First-principles data

gas-phase ligand-exchange reaction CrO2Cl2 + AlH3 → CrH(O)2Cl + AlH2Cl / transition-state theory with Eckart tunneling on r2SCAN-D4//ωB97X-D3(BJ) (remark: not checked against measurements; overstated, as the saddle lies below the reactants; the pair may be trapped as a complex) / log10 of the high-pressure-limit rate constant (cm³ molecule⁻¹ s⁻¹) at 100 °C: -10.4 / log10 of the high-pressure-limit rate constant (cm³ molecule⁻¹ s⁻¹) at 200 °C: -10.9 / log10 of the high-pressure-limit rate constant (cm³ molecule⁻¹ s⁻¹) at 300 °C: -11.2 / log10 of the high-pressure-limit rate constant (cm³ molecule⁻¹ s⁻¹) at 400 °C: -11.4
the gas-phase ligand exchange Pt(CH2CHCH2)2 + Zn(C2H5)2 → Pt(CH2CHCH2)(C2H5) + Zn(CH2CHCH2)(C2H5) / transition-state theory with Eckart tunneling on PW6B95-D3(BJ)//ωB97X-D3(BJ) (remark: not checked against measurements) / log10 of the high-pressure-limit rate constant (cm³ molecule⁻¹ s⁻¹) at 100 °C: -21.5 / log10 of the high-pressure-limit rate constant (cm³ molecule⁻¹ s⁻¹) at 200 °C: -19.9 / log10 of the high-pressure-limit rate constant (cm³ molecule⁻¹ s⁻¹) at 300 °C: -19.1 / log10 of the high-pressure-limit rate constant (cm³ molecule⁻¹ s⁻¹) at 400 °C: -18.5
homogeneous gas-phase protolytic reaction between Zn(C2H5)2 and CH3OH producing Zn(C2H5)(CH3O) and C2H6 / transition-state theory with Eckart tunneling on CCSD(T)//ωB97X-D3(BJ) (remark: the same calculation in ωB97M-V missed its lab check on rates; its basis overbinds saddles with such heavy atoms, so the barrier is probably too low) / log10 of the high-pressure-limit rate constant (cm³ molecule⁻¹ s⁻¹) at 100 °C: -21.9 / log10 of the high-pressure-limit rate constant (cm³ molecule⁻¹ s⁻¹) at 200 °C: -20.4 / log10 of the high-pressure-limit rate constant (cm³ molecule⁻¹ s⁻¹) at 300 °C: -19.3 / log10 of the high-pressure-limit rate constant (cm³ molecule⁻¹ s⁻¹) at 400 °C: -18.5
gas-phase protolysis Ru(EtCp)(dmpd) + CH3OH → Ru(CH3O)(EtCp) + Hdmpd, Hdmpd: 2,4-dimethyl-1,3-pentadiene, dmpd: 2,4-dimethylpentadienyl / transition-state theory with Eckart tunneling on PBE0-D3(BJ)//ωB97X-D3(BJ) (remark: the same calculation in ωB97M-V missed its lab check on rates) / log10 of the high-pressure-limit rate constant (cm³ molecule⁻¹ s⁻¹) at 100 °C: -30.8 / log10 of the high-pressure-limit rate constant (cm³ molecule⁻¹ s⁻¹) at 200 °C: -25.6 / log10 of the high-pressure-limit rate constant (cm³ molecule⁻¹ s⁻¹) at 300 °C: -22.5 / log10 of the high-pressure-limit rate constant (cm³ molecule⁻¹ s⁻¹) at 400 °C: -20.9
gas-phase protolysis Cu(acac)2 + HI → Cu(acac)I + Hacac, Hacac: acetylacetone (enol), acac: acetylacetonate / transition-state theory with Eckart tunneling on r2SCAN-D4//ωB97X-D3(BJ) (remark: the same calculation in ωB97M-V missed its lab check on rates; overstated, as the saddle lies below the reactants) / log10 of the high-pressure-limit rate constant (cm³ molecule⁻¹ s⁻¹) at 100 °C: -12.8 / log10 of the high-pressure-limit rate constant (cm³ molecule⁻¹ s⁻¹) at 200 °C: -13.0 / log10 of the high-pressure-limit rate constant (cm³ molecule⁻¹ s⁻¹) at 300 °C: -13.1 / log10 of the high-pressure-limit rate constant (cm³ molecule⁻¹ s⁻¹) at 400 °C: -13.2
gas-phase ligand exchange Cu(acac)2 + SiH2Cl2 → CuH(acac) + SiHCl2OC(CH3)(CHC(CH3)(O)), acac: acetylacetonate / transition-state theory with Eckart tunneling on PW6B95-D3(BJ)//ωB97X-D3(BJ) (remark: not checked against measurements) / log10 of the high-pressure-limit rate constant (cm³ molecule⁻¹ s⁻¹) at 100 °C: -21.5 / log10 of the high-pressure-limit rate constant (cm³ molecule⁻¹ s⁻¹) at 200 °C: -20.3 / log10 of the high-pressure-limit rate constant (cm³ molecule⁻¹ s⁻¹) at 300 °C: -19.5 / log10 of the high-pressure-limit rate constant (cm³ molecule⁻¹ s⁻¹) at 400 °C: -18.9
gas-phase ligand-exchange reaction SiCl4 + SiH4 → SiHCl3 + SiH3Cl / transition-state theory with Eckart tunneling on ωB97M-V//ωB97X-D3(BJ) (remark: not checked against measurements) / log10 of the high-pressure-limit rate constant (cm³ molecule⁻¹ s⁻¹) at 100 °C: -39.5 / log10 of the high-pressure-limit rate constant (cm³ molecule⁻¹ s⁻¹) at 200 °C: -33.8 / log10 of the high-pressure-limit rate constant (cm³ molecule⁻¹ s⁻¹) at 300 °C: -30.1 / log10 of the high-pressure-limit rate constant (cm³ molecule⁻¹ s⁻¹) at 400 °C: -27.5
the gas-phase ligand exchange SiCl4 + Al(CH3)3 → SiCl3CH3 + Al(CH3)2Cl / transition-state theory with Eckart tunneling on PBE0-D3(BJ)//ωB97X-D3(BJ) (remark: not checked against measurements) / log10 of the high-pressure-limit rate constant (cm³ molecule⁻¹ s⁻¹) at 100 °C: -24.6 / log10 of the high-pressure-limit rate constant (cm³ molecule⁻¹ s⁻¹) at 200 °C: -22.6 / log10 of the high-pressure-limit rate constant (cm³ molecule⁻¹ s⁻¹) at 300 °C: -21.2 / log10 of the high-pressure-limit rate constant (cm³ molecule⁻¹ s⁻¹) at 400 °C: -20.2
gas-phase reaction Ru(EtCp)2 + SiH(NH2)3 → RuH(EtCp) + Si(NH2)3(cyclo[C(CH2CH3)CHCHCHCH]), second reactant: a molecular model of a hydride on nitride; surface modeled: silicon nitride / transition-state theory with Eckart tunneling on ωB97M-V//ωB97X-D3(BJ) (remark: not checked against measurements; in ωB97M-V at 300 °C it's limited by the products' separation, so only an upper bound; another of the model's groups binds in the highest saddle, which may lie too low) / log10 of the high-pressure-limit rate constant (cm³ molecule⁻¹ s⁻¹) at 100 °C: -56.7 / log10 of the high-pressure-limit rate constant (cm³ molecule⁻¹ s⁻¹) at 200 °C: -46.2 / log10 of the high-pressure-limit rate constant (cm³ molecule⁻¹ s⁻¹) at 300 °C: -39.3 / log10 of the high-pressure-limit rate constant (cm³ molecule⁻¹ s⁻¹) at 400 °C: -34.6
gas-phase ligand exchange Ir(C2H4)2Cp + AlCl3 → Ir(C2H4)2Cl + AlCpCl2 / transition-state theory with Eckart tunneling on r2SCAN-D4//ωB97X-D3(BJ) (remark: not checked against measurements; in ωB97M-V at 300 °C it's limited by the products' separation, so only an upper bound; a lower saddle may exist; the pair may be trapped as a complex) / log10 of the high-pressure-limit rate constant (cm³ molecule⁻¹ s⁻¹) at 100 °C: -29.6 / log10 of the high-pressure-limit rate constant (cm³ molecule⁻¹ s⁻¹) at 200 °C: -25.0 / log10 of the high-pressure-limit rate constant (cm³ molecule⁻¹ s⁻¹) at 300 °C: -22.0 / log10 of the high-pressure-limit rate constant (cm³ molecule⁻¹ s⁻¹) at 400 °C: -19.9
gas-phase abstraction reaction of Al(C2H5)3 with CH3 to give Al(CH3CH)(C2H5)2 and CH4 / transition-state theory with Eckart tunneling on ωB97M-V//ωB97X-D3(BJ) / log10 of the high-pressure-limit rate constant (cm³ molecule⁻¹ s⁻¹) at 100 °C: -17.1 / log10 of the high-pressure-limit rate constant (cm³ molecule⁻¹ s⁻¹) at 200 °C: -16.2 / log10 of the high-pressure-limit rate constant (cm³ molecule⁻¹ s⁻¹) at 300 °C: -15.6 / log10 of the high-pressure-limit rate constant (cm³ molecule⁻¹ s⁻¹) at 400 °C: -15.0
gas-phase ligand-exchange reaction BCl3 + SiH3N(CH3)2 → BCl2N(CH3)2 + SiH3Cl / transition-state theory with Eckart tunneling on PW6B95-D3(BJ)//ωB97X-D3(BJ) (remark: not checked against measurements; overstated, as the saddle lies below the reactants) / log10 of the high-pressure-limit rate constant (cm³ molecule⁻¹ s⁻¹) at 100 °C: -12.8 / log10 of the high-pressure-limit rate constant (cm³ molecule⁻¹ s⁻¹) at 200 °C: -13.4 / log10 of the high-pressure-limit rate constant (cm³ molecule⁻¹ s⁻¹) at 300 °C: -13.7 / log10 of the high-pressure-limit rate constant (cm³ molecule⁻¹ s⁻¹) at 400 °C: -13.9
gas-phase silylation reaction YCl3 + SiH4 → Y(SiH3)Cl2 + HCl / transition-state theory with Eckart tunneling on PBE0-D3(BJ)//ωB97X-D3(BJ) (remark: not checked against measurements; in ωB97M-V at 300 °C it's limited by the products' separation, so only an upper bound) / log10 of the high-pressure-limit rate constant (cm³ molecule⁻¹ s⁻¹) at 100 °C: -38.5 / log10 of the high-pressure-limit rate constant (cm³ molecule⁻¹ s⁻¹) at 200 °C: -32.0 / log10 of the high-pressure-limit rate constant (cm³ molecule⁻¹ s⁻¹) at 300 °C: -27.7 / log10 of the high-pressure-limit rate constant (cm³ molecule⁻¹ s⁻¹) at 400 °C: -24.7
gas-phase silylation CoCp(CO)2 + SiH4 → Co(SiH3)(CO)2 + CpH / transition-state theory with Eckart tunneling on PW6B95-D3(BJ)//ωB97X-D3(BJ) (remark: not checked against measurements; needs a change of spin, so may be far slower) / log10 of the triplet-channel high-pressure limiting rate coefficient in cm³ molecule⁻¹ s⁻¹ at 100 °C: -35.3 / log10 of the triplet-channel high-pressure limiting rate coefficient in cm³ molecule⁻¹ s⁻¹ at 200 °C: -30.4 / log10 of the triplet-channel high-pressure limiting rate coefficient in cm³ molecule⁻¹ s⁻¹ at 300 °C: -27.1 / log10 of the triplet-channel high-pressure limiting rate coefficient in cm³ molecule⁻¹ s⁻¹ at 400 °C: -24.8
gas-phase abstraction reaction of NbI5 with CH3 to give NbI4 and CH3I / transition-state theory with Eckart tunneling on PBE0-D3(BJ)//ωB97X-D3(BJ) (remark: not checked against measurements; overstated, as the saddle lies below the reactants) / log10 of the high-pressure-limit rate constant (cm³ molecule⁻¹ s⁻¹) at 100 °C: -11.2 / log10 of the high-pressure-limit rate constant (cm³ molecule⁻¹ s⁻¹) at 200 °C: -11.3 / log10 of the high-pressure-limit rate constant (cm³ molecule⁻¹ s⁻¹) at 300 °C: -11.4 / log10 of the high-pressure-limit rate constant (cm³ molecule⁻¹ s⁻¹) at 400 °C: -11.4
the gas-phase addition MoO2F2 + HCl → MoO(OH)ClF2 / transition-state theory with Eckart tunneling on PBE0-D3(BJ)//ωB97X-D3(BJ) (remark: not checked against measurements; part of the path wasn't followed, so the barrier may be higher; may be far slower at low pressure) / log10 of the high-pressure-limit rate constant (cm³ molecule⁻¹ s⁻¹) at 100 °C: -19.6 / log10 of the high-pressure-limit rate constant (cm³ molecule⁻¹ s⁻¹) at 200 °C: -18.3 / log10 of the high-pressure-limit rate constant (cm³ molecule⁻¹ s⁻¹) at 300 °C: -17.4 / log10 of the high-pressure-limit rate constant (cm³ molecule⁻¹ s⁻¹) at 400 °C: -16.7